## borophosphosilicate glass with three B and two P to 14 Si (modelled as Si28B6P4O75), one CO2 molecule, at one cell's lowest site, centred 2.71 Å from the nearest atom of the undisturbed glass, closest contact C to O 2.77 Å, at rest
r2SCAN+rVV10 results
remark: the glass is a bond-switching model
harmonic wavenumber of the guest with the glass held still (highest mode): 2410 cm-1
harmonic wavenumber of the guest with the glass held still (2nd highest mode): 1360 cm-1
harmonic wavenumber of the guest with the glass held still (3rd highest mode): 640 cm-1
harmonic wavenumber of the guest with the glass held still (4th highest mode): 620 cm-1
harmonic wavenumber of the guest with the glass held still (5th highest mode): 170 cm-1
harmonic wavenumber of the guest with the glass held still (6th highest mode): 120 cm-1